First-principles data

(110) iron tetranitride surface (#2), thickness t = 3.6 Å by HSEsol → total magnetic moment per atom 0.40 μ_B/atom